Calculated properties

According to r²SCAN, the (11-20) surface plane of HfMoN2 (space group No. 187) (t_film = 7.3 Å) has a density of states within about 0.2 eV of the Fermi level of 0.553 states/eV per atom.

At the GGA-PBEsol level, the (10-10) surface plane of N3NbTa2 (space group No. 190) (t_film = 13.5 Å) shows a density of states within about 0.2 eV of the Fermi level of 0.379 states/eV per atom.

According to r²SCAN, TiSi (space group Cmmm) has a density of states within about 0.2 eV of the Fermi level of 0.548 states/eV per atom.

According to GGA-PBEsol, the (110) surface plane of fcc calcium metal (t_film = 9.6 Å) has a density of states within about 0.2 eV of the Fermi level of 1.373 states/eV per atom.

According to LDA, ordered Zr0.5Ti0.5Si (space group No. 31) has a density of states within about 0.2 eV of the Fermi level of 0.314 states/eV per atom.

According to GGA-PBEsol, TaN (space group P63/mmc) has a density of states within about 0.2 eV of the Fermi level of 0.170 states/eV per atom and a mean Fermi velocity of 4.371 10⁵ m/s.

At the LDA level, BiInIr (space group No. 216) shows a density of states within about 0.2 eV of the Fermi level of 0.447 states/eV per atom and a mean Fermi velocity of 6.995 10⁵ m/s.

At the GGA-PBEsol level, the (010) surface plane of NiPdSi2 (space group No. 31) (t_film = 10.7 Å) shows a density of states within about 0.2 eV of the Fermi level of 0.338 states/eV per atom.

According to GGA-PBEsol, the (0001) surface plane of CrSn2 (space group No. 180) (t_film = 9.9 Å) has a density of states within about 0.2 eV of the Fermi level of 0.803 states/eV per atom, a spin polarisation near the Fermi level of 6.75 % and a largest spin moment on one atom of 3.130 μB.

According to GGA-PBE, the (11-20) surface plane of AgAlCu (space group No. 160) (t_film = 5.7 Å) has a density of states within about 0.2 eV of the Fermi level of 0.382 states/eV per atom.

According to GGA-PBE, the (0001) surface plane of Hf3Sc (space group No. 194) (t_film = 5.0 Å) has a density of states within about 0.2 eV of the Fermi level of 1.770 states/eV per atom.

According to RPBE, the (010) surface of TiTa (space group Cmmm) (11.5 Å film) has a density of states within about 0.2 eV of the Fermi level of 1.792 states/eV per atom.